Simulation summary

Task: estimate the HISS result for Ge on Si's site near the interface of SiO2 on Si0.75Ge0.25(110) strained to Si (within a-SiO₂, 1.1 Å beyond interface 1, first shell of 4 O) (remark: one site in one model; shallow levels aren't counted).
Answer: thermodynamically stable charge state for all Fermi levels in the Si₀.₇₅Ge₀.₂₅ gap 0.00 e

Q: What does TASK give for C on Si's site near the interface of pseudomorphic Si0.75Ge0.25 on Si(001) (interface 1, 2.1 Å into Si₀.₇₅Ge₀.₂₅, 4×Si coordination) (remark: one site in one model; shallow levels aren't counted)?
A: The thermodynamically stable charge state for all Fermi levels in the Si₀.₇₅Ge₀.₂₅ gap is 0.00 e.